Calculated properties

compound  symmetry  theory  result
Tl2ScPaSe4  P2/m  r2SCAN+rVV10  occupied Pa 5f band centre relative to E_F -1.18 eV; 4p-projected electron count per Se site in the occupied bands 4.5; occupied Se 4p band centre relative to E_F -3.83 eV
Al₂Sr₂Ge₂P  No. 12  r2SCAN  occupied P 3p band centre relative to E_F -2.51 eV
UPtSe₄  No. 10  r2SCAN+rVV10  occupied Se 4p band centre relative to E_F -3.30 eV
In₂MgBa₂Sb₄  No. 12  r2SCAN+rVV10  occupied Sb 5s band centre relative to E_F -9.38 eV; 5p-projected electron count per Sb site in the occupied bands 4.0; occupied Sb 5p band centre relative to E_F -2.71 eV
La₅SbS₄  No. 71  r2SCAN+rVV10  occupied Sb 5p band centre relative to E_F -2.52 eV; 3p-projected electron count per S site in the occupied bands 4.5; occupied S 3p band centre relative to E_F -4.55 eV
ReTl₆Cl₁₂  No. 148  r2SCAN+rVV10  occupied Cl 3p band centre relative to E_F -2.67 eV
Tl₂HgS  No. 160  r2SCAN+rVV10  occupied S 3p band centre relative to E_F -3.17 eV
RhInBi  F-43m  r2SCAN  occupied Bi 6s band centre relative to E_F -11.22 eV; 6p-projected electron count per Bi site in the occupied bands 3.0; occupied Bi 6p band centre relative to E_F -3.59 eV
Bi₂La₆As₃Te  No. 12  r2SCAN+rVV10  occupied Te 5s band centre relative to E_F -11.79 eV; 5p-projected electron count per Te site in the occupied bands 4.4; occupied Te 5p band centre relative to E_F -3.52 eV
TaHfTe₄  No. 12  r2SCAN+rVV10  occupied Te 5p band centre relative to E_F -3.21 eV
AlTi₁₀Sb₅  No. 97  r2SCAN  occupied Sb 5p band centre relative to E_F -3.96 eV
TiNbSi2As2  P4mm  r2SCAN  occupied As 4s band centre relative to E_F -11.03 eV; 4p-projected electron count per As site in the occupied bands 3.5; occupied As 4p band centre relative to E_F -3.28 eV